Compound, Symmetry, Case, Method, Result
Si2CGe, #8, +2.4% uniaxial strain along [100], DFT (PBEsol), lattice parameter a 18.89 Å; unit-cell parameter b 3.387 Å; lattice parameter c 6.011 Å; ρ 3.881 g/cm3; average nearest-neighbor distance 2.022 Å; shortest Ge nearest-neighbour distance 2.271 Å
ordered CrZr0.5Ti0.5N2, #25, +1% uniaxial strain along [010], DFT (PBE), D(E) averaged from about 0.2 eV below to about 0.2 eV above EF 0.270 states/eV per atom; degree of spin polarisation around EF -45.84 %; largest local spin magnetic moment μ_spin 2.387 μB
AlGa2N3, #36, +2.4% uniaxial strain along [010], DFT (PBEsol), E_strain 5.736 meV/atom; uniaxial stress (tension positive) 7.100 GPa
Pb2CdSe3, P-3m1, -, WC, hole effective mass mh* harmonically averaged over directions 0.358 m₀
Mo4S7Se, P3m1, -, PBE+D3(BJ), CBM effective mass 0.65 m₀
LaInV2O8, #119, on the lattice of LaYV2O8, DFT (PBEsol), "average nearest-neighbor distance 1.828 Å; ⟨dNN⟩ (In site, 8-fold coordination) 2.379 Å"
Lu3TaO7, #65, -, SevenNet-l3i5 (machine-learned potential), ΔEf -3.39 eV per atom
Pb2SSe, R-3m, -, DFT (PBEsol), softest optical mode frequency at q = 0 (negative if unstable) 55.03 1/cm